Simulation summary

Compound & Space group & Case & Functional & Remark & Result \\
\hline
cubic ordered Ga0.875Al0.125P & F-43m & point defect V_{Al} & HSE06 & further charges may be stable & charge-state transition level (+1/-2) referenced to the VBM 1.18 eV; charge-state transition level (+1/-2) under the CBM 1.08 eV; charge-state transition level (-2/-3) referenced to the VBM 1.27 eV; charge-state transition level (-2/-3) under the CBM 1.00 eV \\
monoclinic Ag2Al2SeS3 & C2 & point defect V_{Al} & HSE06 & further charges may be stable & charge-state transition level (0/-2) referenced to the VBM 1.34 eV; charge-state transition level (0/-2) under the CBM 1.58 eV; charge-state transition level (-2/-3) referenced to the VBM 1.84 eV; charge-state transition level (-2/-3) under the CBM 1.07 eV \\
o-HfO2 & Pca21 & Ti_{Hf}-Sc_{Hf} & HSE06 & - & charge-state transition level (0/-1) referenced to the VBM 0.72 eV; charge-state transition level (0/-1) under the CBM 5.36 eV; charge-state transition level (-1/-2) referenced to the VBM 3.95 eV; charge-state transition level (-1/-2) under the CBM 2.13 eV; charge-state transition level (-2/-3) referenced to the VBM 5.43 eV; charge-state transition level (-2/-3) under the CBM 0.65 eV \\
Na2MgSi5O12 & P2/c & Al on Si's site, site 2f at 0.5 0.85 0.25 & r2SCAN with HSE06 band edges & further charges may be stable & charge-state transition level (0/-1) referenced to the VBM 1.56 eV; charge-state transition level (0/-1) under the CBM 5.44 eV \\
triclinic C13H8AgF3N2O3S2 & P-1 & point defect V_{F}, site 2i at 0.33 0.92 0.91 & r2SCAN+rVV10 with HSE06 band edges & - & charge-state transition level (0/-1) referenced to the VBM 2.93 eV; charge-state transition level (0/-1) under the CBM 0.48 eV \\
tetragonal Ba3Hf2O7 & I4/mmm & point defect Dy_{Ba}, site 4e at 0 0 0.19 & r2SCAN with HSE06 band edges & further charges may be stable; 4f levels left out & charge-state transition level (+1/0) referenced to the VBM 4.84 eV; charge-state transition level (+1/0) under the CBM 0.35 eV \\
In4As3P & P-43m & interstitial As & r2SCAN+rVV10 with HSE06 band edges & further charges may be stable & charge-state transition level (+3/+1) referenced to the VBM 0.01 eV; charge-state transition level (+3/+1) under the CBM 0.65 eV; charge-state transition level (+1/0) referenced to the VBM 0.65 eV; charge-state transition level (+1/0) under the CBM 0.00 eV \\
monoclinic BeP2 & C2/c & point defect O_{P}, site 8f at 0.17 0.06 0.92 & HSE06 & - & charge-state transition level (0/-1) referenced to the VBM 0.93 eV; charge-state transition level (0/-1) under the CBM 0.62 eV \\
orthorhombic Y2Mo3O12 & Pba2 & point defect Ce_{Y}, site 4c at 0.01 0.19 0 & r2SCAN with HSE06 band edges & - & charge-state transition level (+1/0) referenced to the VBM 2.70 eV; charge-state transition level (+1/0) under the CBM 2.33 eV \\
β-CdP2 & P43212 & P vacancy, site 8b at 0.02 0.02 0.63 & HSE06 & further charges may be stable & charge-state transition level (+1/0) referenced to the VBM 0.90 eV; charge-state transition level (+1/0) under the CBM 1.24 eV; charge-state transition level (0/-1) referenced to the VBM 1.09 eV; charge-state transition level (0/-1) under the CBM 1.05 eV \\
BeO & P42/mnm & Co on Be's site & r2SCAN with HSE06 band edges & - & charge-state transition level (+2/+1) referenced to the VBM 0.39 eV; charge-state transition level (+2/+1) under the CBM 8.74 eV; charge-state transition level (+1/0) referenced to the VBM 2.38 eV; charge-state transition level (+1/0) under the CBM 6.75 eV; charge-state transition level (0/-1) referenced to the VBM 6.25 eV; charge-state transition level (0/-1) under the CBM 2.89 eV \\
cubic YAlF6 & Fm-3m & point defect V_{F} & HSE06 & - & charge-state transition level (+1/0) referenced to the VBM 7.23 eV; charge-state transition level (+1/0) under the CBM 2.34 eV; charge-state transition level (0/-1) referenced to the VBM 8.16 eV; charge-state transition level (0/-1) under the CBM 1.41 eV \\
NaCuTiS3 & Pnma & Mn on Cu's site & r2SCAN with HSE06 band edges & further charges may be stable & charge-state transition level (+1/0) referenced to the VBM 0.73 eV; charge-state transition level (+1/0) under the CBM 0.23 eV \\
monoclinic Bi2O3 & - & point defect N_{O}, site 4e at 0.28 0.2 0.21 & HSE06 & - & charge-state transition level (+3/+2) referenced to the VBM 1.01 eV; charge-state transition level (+3/+2) under the CBM 2.36 eV \\
orthorhombic MgZn2O3 & Imm2 & point defect V_{Zn} & HSE06 & further charges may be stable & charge-state transition level (-1/-2) referenced to the VBM 1.73 eV; charge-state transition level (-1/-2) under the CBM 1.48 eV \\
monoclinic CdSO4·H2O & P21/c & point defect Li_{Cd} & r2SCAN with HSE06 band edges & further charges may be stable & charge-state transition level (0/-1) referenced to the VBM 1.75 eV; charge-state transition level (0/-1) under the CBM 3.87 eV \\